Calculated properties

ωB97X-D3(BJ) gives gaseous ZrF4(C2H4) (name: (ethylene)tetrafluorozirconium) a largest angle subtended at Zr by two F atoms of 116 °.